Simulation summary

We ran r2SCAN+U with independent particles and r2SCAN+U's gap on Mo2WO6 (P321, no. 150) and found that its spread in the absorption edge across light polarizations is 0.02 eV, its IPA optical dielectric constant is 6.77, its α(589 nm) is 16.37 per μm and its theoretical maximum solar cell efficiency for a film 30 nm thick is 14.7 %.
When GaAsHCl (P3m1, no. 156) is calculated with r2SCAN with independent particles and HSE06's gap, the spread in the absorption edge across light polarizations is 2.51 eV, the IPA optical dielectric constant is 5.27, the theoretical maximum solar cell efficiency for a film 500 nm thick is 17.7 % and the α(589 nm) is 0.00 per μm.